Q: What does PBE0-D3(BJ)/SMD//B3LYP-D4 with 12 explicit outer waters give for H⁺ release on reaction of aqueous [OsO<sub>4</sub>(OH)]⁻ with H<sub>2</sub>O to form [OsO<sub>4</sub>(OH)<sub>2</sub>]²⁻ (remark: the same calculation in ωB97M-V/SMD missed its lab check; the method's mean absolute error on like measurements is 2.2 log units)?
A: The pKa (25 °C) is 15.2.

Q: What does RPBE give for pseudomorphic Ru on TiN(111), with a full layer of O in the places of the next N (remark: the same calculation in r2SCAN+rVV10 missed its lab check on wetting; an idealized termination)?
A: The energy cost per film atom of growing monolayer 1 from strain-free bulk metal (negative when wetting is favoured) is 2.65 eV, the ΔE per atom for adding monolayer 2 from unstrained bulk metal is -0.27 eV, the ΔE per atom for adding monolayer 3 from unstrained bulk metal is 0.23 eV, the surface energy change Δγ at 1 ML, with the film metal referenced to its bulk is 5.50 J/m2 and the monolayer binding energy per adatom, relative to atoms in vacuum, for the first ML (> 0 if bound) is 3.33 eV.

Q: What does r2SCAN+rVV10 give for wz-GaN:Mg,Ti with 16.7% Mg and 16.7% Ti as percentages of all cation sites (fully relaxed, single Ga<sub>32</sub>Mg<sub>8</sub>Ti<sub>8</sub>N<sub>48</sub> SQS)?
A: The mean Z* of Ga normal to the c axis is 2.73 e, the mean BEC of Ga along c is 2.84 e, the mean Z* of Mg normal to the c axis is 1.91 e, the mean BEC of Mg along c is 2.08 e, the mean Z* of Ti normal to the c axis is 3.51 e and the mean BEC of Ti along c is 3.79 e.

Q: What does r2SCAN + Boltzmann transport with a constant relaxation time give for Mg<sub>2</sub>Ni<sub>3</sub>P (R-3m) (r2SCAN-optimized geometry) (remark: this method missed its lab check on Hall coefficients for a constant mean free path; so anisotropic that a polycrystal's value can lie far from the mean)?
A: The normal Hall coefficient at 295 K (low field along a, negative for n-type conduction) is -1.72 ×10⁻¹⁰ m³/C, the weak-field ordinary Hall constant at 295 K for a c-axis field (positive if hole-like) is -4.92 ×10⁻¹⁰ m³/C and the orientation-averaged normal Hall coefficient at 295 K (low field, negative for n-type conduction) is -2.79 ×10⁻¹⁰ m³/C.